| compound | space group | functional | heat of formation [eV per atom] |
|---|---|---|---|
| Sn2Ni3In2 | No. 12 | AM05 | 0.08 |